At the RPBE on r2SCAN geometries level, dissolved Al in TiSi2 (space group Cmcm) (rich limits set by the pure elements or spontaneous vacancies, ignoring other compounds) (remark: the same calculation in r2SCAN missed its lab check) shows an activation energy for Si-vacancy-mediated diffusion at equilibrium under Ti-rich conditions, referenced to the most stable site of 0.76 eV and an equilibrium Ea for Si-vacancy-assisted diffusion from the ground-state site, Si-rich of 1.45 eV.